Computed values

A fluorine dopant on an oxygen site in MgTi2O2(PO4)2 (P2_1/c, no. 14) (4e Wyckoff site, (x, y, z) = (0.23, 0.16, 1.0)) was studied in HSE (remark: further charges may be stable), where its (0/+1) charge transition level above the VBM equals 3.57 eV and its (0/+1) charge transition level below the CBM equals 1.50 eV.

A (102) slab of bandylite (Cu[B(OH)4]Cl) (terminated by Cl (out of Cu2O2H2Cl2), with H (out of OH), O (out of BO), half a plane of H, half a plane of H, O, B (out of BO), O (out of OH), Cu2O2H2Cl (out of Cu2O2H2Cl2) and OH beneath, from the bulk band edges) was studied in r²SCAN, where its ionization potential equals 7.45 eV.

Within r²SCAN+rVV10, the (100) surface of C24H32CuN4O6 (P-1) (ending in H (out of CH3) over H (out of CH2), CH (out of CH2), H, CO, CH2 (out of CH3) and H) is found to have a directionally averaged tensile surface stress of -0.1 N/m.

A neodymium dopant on a zinc site in Zn3BeSe4 (P-43m, no. 215) (in the growth regime where the defect forms most readily) was studied in r²SCAN with HSE06 band edges (remark: further charges may be stable), where its defect formation energy of the +1 charge state for EF at the valence band edge equals 0.48 eV, its defect formation energy of the -1 charge state for EF at the valence band edge equals 5.95 eV, its defect formation energy of the -2 charge state for EF at the valence band edge equals 9.49 eV and its defect formation energy of the -3 charge state for EF at the valence band edge equals 12.45 eV.

Within r²SCAN with HSE06 band edges, La6MoO12 (R-3) (remark: only lower bounds) is found to have a p-type Fermi-level pinning energy relative to the valence band maximum of 1.35 eV and an EC − EF at the n-type dopability limit of 0.69 eV.

Within r²SCAN, the (001) Nb4CuSi surface (P4/mcc, no. 124) (terminated by half a plane of CuSi, with 4 Nb beneath) is found to have a WF of 4.45 eV.

Within r²SCAN, the (111) surface of PrAsSe (P4/nmm) (ending in Pr over Se) is found to have a specific surface energy of 0.52 J m-2.

Within r²SCAN with HSE06 band edges, Pb on Bi's site in Bi10Mo3O24 (C2) (site 4c at 0.24 0.48 0.81, in the growth that favours it most) is found to have a defect formation energy of the -1 charge state for EF at the valence band edge of 2.09 eV.